- ordered Ga0.5Al0.5P in P-4m2, +1% biaxial strain in the (001) plane: TPSS volume 21 Å³ per atom
- Ag1 Al1 Ir1 Mg1 in F-43m: HSE06 hybrid DFT volume 15 Å³ per atom
- ordered Mg0.5Hg0.5SiP2 in I-4: DFT-LDA volume 20 Å³ per atom
- C1 Ga1 Ti6 in R-3: r2SCAN meta-GGA volume 16 Å³ per atom
- Cl2 Li1 O4 Sb3 in Amm2, +2% biaxial strain in the (100) plane: PBE0 volume 17 Å³ per atom
- S4 Te2 Zr3 in P-3m1, +0.5% biaxial strain in the (0001) plane: rVV10 volume 26 Å³ per atom
- Bi1 Cu1 O1 Te1 in P4/nmm: GGA-PBEsol volume 19 Å³ per atom
- ordered ZnS0.25Se0.25Te0.5 in P3m1: r2SCAN meta-GGA volume 25 Å³ per atom
- ordered Hg0.5Zn0.5S in Pmn21: GGA-PBEsol volume 22 Å³ per atom
- Co2 Ta3 W1 in Fmm2, -0.75% biaxial strain in the (001) plane: r2SCAN+rVV10 volume 15 Å³ per atom
- Bi1 Pt1 Te1 in Pmn21, +2.4% uniaxial strain along [001]: r2SCAN meta-GGA volume 27 Å³ per atom
- Ga3 N4 Y1 in I-42m: optB88-vdW volume 13 Å³ per atom